First-principles data

TiVO4 in Pmn21
functional: r2SCAN
calculated energy band gap: 0.00 eV

Co2IrSc in P4/mmm, at the lattice parameters of ScIrRh2
functional: LDA
calculated energy band gap: 0.00 eV

Ge3SeTe2 in Pmmn, ε_biax = -1% in the (100) plane
functional: HSE06
calculated energy band gap: 0.61 eV

CaSrAsN in Cmcm, at the lattice parameters of SrCaAuN
functional: HSE06
calculated energy band gap: 0.00 eV

ReOsO6, atomically thin sheet
functional: PBEsol
calculated energy band gap: 0.00 eV

YGeTaO6 in P312, ε_biax = -3% in the (0001) plane
functional: LDA
calculated energy band gap: 3.75 eV

AuBaN in C2/c
functional: HSE06
calculated energy band gap: 0.72 eV

WTiS2Se2 in P-3m1
functional: vdW-DF-cx
calculated energy band gap: 0.00 eV

Co3Zr in Pm-3m, at the lattice parameters of ZrIr3
functional: r2SCAN
calculated energy band gap: 0.00 eV

Sn3GeO8 in Immm, -0.8% biaxial strain in the (001) plane
functional: AM05
calculated energy band gap: 1.22 eV

CaPb2Hf3O9 in Cmmm, at 1.5 GPa
functional: HSE06
remark: doubtful: the k-points may have missed a band edge, or a crossing of bands
calculated energy band gap: 4.27 eV

aluminium tetraoxycarbide (Al4CO4) in Cmc21, +1.5% [001] uniaxial strain
functional: r2SCAN+D4
calculated energy band gap: 4.30 eV